{"formula": "B4 zinc(II) oxide", "case": "defect pair of Ag at the Zn position and N at the O position, charge +1, spin 1/2, about Cs symmetry, nucleus: Zn with 3 O at 1.94 to 1.96 Å, 3.09 Å from the atom with the most spin, mean of 2 alike", "xc": "r2SCAN on HSE06 geometries", "remark": "this charge is never the stable one; the ground state is unsure", "⁶⁷Zn quadrupolar coupling constant C_Q [MHz]": 28.1, "site spin magnetisation (Voronoi-cell integration) [electrons]": -0.049}
{"formula": "monoclinic gallium(III) oxide", "case": "defect pair of Fe at the Ga position and Zn at the Ga position, charge +1, spin 3/2, on the Ga site with 4 O at a mean 1.84 Å and the Ga site with 6 O at a mean 2.00 Å, about C1 symmetry, nucleus: Zn with 4 O at 1.88 to 2.07 Å, part of the defect, 3.43 Å from the atom with the most spin", "xc": "HSE06", "remark": "the ground state is unsure", "⁶⁷Zn quadrupolar coupling constant C_Q [MHz]": 31.6, "quadrupolar asymmetry parameter η_Q": 0.17, "site spin magnetisation (Voronoi-cell integration) [electrons]": 0.007, "local p-channel spin population (PAW-sphere projection) [electrons]": 0.001, "d-orbital spin population in the atom's PAW sphere [electrons]": 0.006}
{"formula": "c-indium(III) oxide", "case": "defect pair of Sn at the In position and Zn at the In position, charge +1, spin 1/2, on the In site with 6 O at a mean 2.19 Å and the In site with 6 O at a mean 2.19 Å, about C1 symmetry, nucleus: Zn with 4 O at 2.01 to 2.15 Å, part of the defect, 2.63 Å from the atom with the most spin", "xc": "HSE06", "remark": "a lower, rearranged state exists; the sign means little, as η is near 1", "⁶⁷Zn quadrupolar coupling constant C_Q [MHz]": -9.74, "quadrupolar asymmetry parameter η_Q": 0.98}
{"formula": "α-aluminum oxide", "case": "defect pair of Si at the Al position and Zn at the Al position, charge -1, spin 1/2, about C1 symmetry, nucleus: Zn with 6 O at 1.92 to 2.20 Å, part of the defect, 3.48 Å from the atom with the most spin", "xc": "r2SCAN on HSE06 geometries", "remark": "this charge is never the stable one", "⁶⁷Zn quadrupolar coupling constant C_Q [MHz]": 17.4, "site spin magnetisation (Voronoi-cell integration) [electrons]": 0.004}